First-principles data

| Compound | Case | Functional | Remark | Result |
|---|---|---|---|---|
| unsupported 6-cation-layer HfO2 (001) slab cleaved from the monoclinic P21/c phase | surface cell: 2 × 1, adsorbates: none | PBEsol on r²SCAN+rVV10 geometries | not checked against measurements | surface energy per unit area (mean of both faces) 1.70 J/m²; energy difference E − E_m (m: bulk monoclinic P21/c phase) 466.0 meV per cation; absolute difference in E_vac between the top and bottom surfaces 0.00 eV |
| unsupported 5-cation-layer Hf0.5Zr0.5O2 (-111) slab cleaved from the monoclinic P21/c phase | alternating Hf and Zr planes, 3 HCl adsorbed per 44 Å² cell on each surface | one-shot HSE06 on r²SCAN+rVV10 orbitals and geometries | not checked against measurements | surface energy per unit area (mean of both faces, relative to the crystal and free HCl at 0 K) -0.21 J/m²; total energy referenced to the bulk monoclinic (P21/c) crystal and isolated HCl molecules at T = 0 K -58.8 meV per cation; ΔE_ads per HCl vs. the bare slab (exothermic if negative) -1.186 eV |
| unsupported 8-cation-layer ZrO2 (-101) slab cleaved from the monoclinic P21/c phase | bare slab subjected to a biaxial strain of +3% | HSE06 on r²SCAN+rVV10 geometries | not checked against measurements | surface energy per unit area (mean of both faces, relative to the equally strained crystal) 1.20 J/m²; energy above the unstrained bulk P21/c phase 437.1 meV per cation; bulk energy difference ΔE (equally strained parent crystal minus unstrained monoclinic P21/c) 85.8 meV per cation; absolute difference in E_vac between the top and bottom surfaces 0.00 eV |